First-principles data

| Compound | Method | Remark | Rate per path of descending the step by exchange (25 °C) [s⁻¹] | Rate per path of descending the step by exchange (100 °C) [s⁻¹] | Rate per path of descending the step by exchange (250 °C) [s⁻¹] | Rate per path of descending the step by exchange (400 °C) [s⁻¹] |
|---|---|---|---|---|---|---|
| a single Cu adatom at a close-packed step of Pd(100) | transition-state theory on PBEsol | the same calculation in r2SCAN+rVV10 missed its lab check on barriers; the prefactor is assumed, and may be tenfold off | 0.088 | 48 | 64000 | 3.5e+06 |
| single aluminum adatom at the B-type step edge, with its triangular microfacet, on gold (111) | transition-state theory on r²SCAN+rVV10 | this method missed its lab check on barriers; the adatom is metastable, as it's lower once it enters or rearranges the surface; the prefactor is assumed, and may be tenfold off; only a scale, as the barrier is under 3 kT | 1.8e+12 | 2e+12 | 2.4e+12 | 2.6e+12 |